First-principles data

| compound | symmetry | theory | energy separation between the two highest valence bands [eV] |
|---|---|---|---|
| Mg3AsN | R-3c | r2SCAN | 0.00 |
| Bi(TeO$_{3}$)F | P2$_{1}$/m | r2SCAN | 0.00 |
| Rb$_{2}$NbSe$_{2}$S | C2/m | r²SCAN+rVV10 | 1.33 |
| K2B4O5(OH)4 | Pbcn | r2SCAN | 0.00 |